First-principles data

Task: estimate the r2SCAN result for Mo at the Σ3 (111)[1-10] symmetric tilt grain boundary in fcc Ir (most stable site, one solute atom per 0.77 nm²).
Answer: nearest Ir neighbour distance from the Mo solute 2.70 angstrom, net atomic charge of the Mo solute (Bader) 1.23 e and atomic volume of the Mo solute (Voronoi) 14.0 Å3